Computed values

- ErWB4 (#55): r2SCAN shifted to the HSE06 gap RI (long-wavelength limit) 5.34, high-frequency relative permittivity 28.5, n at 589 nm 3.83, long-wavelength birefringence 0.424, double refraction for 589 nm light 0.589, E_onset (direct absorption, α = 1/μm) 0.61 eV
- Ag2Ni2AsO6 (#12): r2SCAN+U ΔEf -1.00 eV per atom
- YMg2CuAu4 (R-3m): r2SCAN average partial charge on yttrium by Bader partitioning 1.84 e, average partial charge on magnesium by Bader partitioning 1.60 e, average partial charge on copper by Bader partitioning 0.23 e, average partial charge on gold by Bader partitioning -1.32 e
- CaNi2Si3 (#12): r2SCAN ΔEf -0.53 eV per atom
- LaAuSbS (#166): r2SCAN+rVV10 nearest-neighbour bond length d(Au–Sb) 2.69 angstrom, nearest-neighbour bond length d(La–S) 2.82 angstrom
- SrCrSn2F8 (Pmmm): r2SCAN+U shifted to the HSE06 gap refractive index for 589 nm light polarised parallel to the a-axis 1.76, index of refraction along b at a wavelength of 589 nm 1.74, RI at 589 nm (along c) 1.74
- EuFe2P2 (I4/mmm): r2SCAN Vzz at the Eu nucleus -4.42 ×10²¹ V/m², asymmetry parameter η of the Eu EFG tensor 0.29, modulus of the europium nuclear quadrupole coupling e²Qq/h 96.4 MHz, Eu NQR frequency ν_NQR (highest line) 28.5 MHz, Vzz at the Fe nucleus 1.96 ×10²¹ V/m², asymmetry parameter η of the Fe EFG tensor 0.20
- Li4Si2H (#65): r2SCAN visible light transmittance of a 10 nm film 51 %, spectral width of the indefinite-permittivity range 0.99 eV, ⟨ε2^inter⟩ (800–2500 nm) 2.0